{"formula": "Ta5W3", "sg": "R32, No. 155", "case": "-1% [0001] uniaxial strain", "xc": "OFR2", "D(E) averaged from about 0.2 eV below to about 0.2 eV above EF [states/eV per atom]": 1.015}
{"formula": "CrK3O8", "sg": "I-42m, No. 121", "xc": "AM05", "net magnetization [μ_B/atom]": 0.1}
{"formula": "Ag3Al2InSe6", "sg": "I-4, No. 82", "case": "P = 4 GPa", "xc": "r²SCAN", "calculated bandgap energy [eV]": 1.4}
{"formula": "LiCa4TaNb2O12", "sg": "I4/mmm", "xc": "MS1", "remark": "doubtful", "orientationally averaged effective hole mass (harmonic average) [m₀]": 1.315}
{"formula": "magnesium telluride", "sg": "P42/mnm, No. 136", "case": "-0.5% [100] uniaxial strain", "xc": "GGA-PBEsol", "median optical transition energy E_med [eV]": 4.910, "strain-induced change in total energy [meV per atom]": 0.038, "uniaxial stress σ (positive in tension) [GPa]": -0.061}
{"formula": "Ag2Cl6Hf", "sg": "R-3, No. 148", "xc": "DFT-LDA", "remark": "doubtful: it includes the strain energy of another functional's geometry", "ΔEf [eV per atom]": -1.3}
{"formula": "GePt7", "sg": "Fm-3m, No. 225", "case": "-2% [110] uniaxial strain", "xc": "PET-OMat-S (machine-learned potential)", "atomic volume [Å³ per atom]": 16}
{"formula": "B3Ga2N5", "sg": "Cm, No. 8", "case": "biaxial ε∥ = -1.5%, (010) plane", "xc": "HSE", "atomic volume [Å³ per atom]": 8}